Calculated properties

At the HISS + transition-state theory with r2SCAN prefactors level, H_i in amorphous InGaZnO4 with a low mass density of 4.75 g/cm³ (independent structural model 8 with 168 atoms) (remark: a learned potential made the glass; the activation energy is too high, to judge by measurements) shows a log10 of the defect diffusion coefficient in cm²/s for charge state +1 at 100 °C of -27.3, a log10 of the defect diffusion coefficient in cm²/s for charge state +1 at 200 °C of -21.9, a log10 of the defect diffusion coefficient in cm²/s for charge state +1 at 300 °C of -18.5 and a log10 of the defect diffusion coefficient in cm²/s for charge state +1 at 400 °C of -16.0.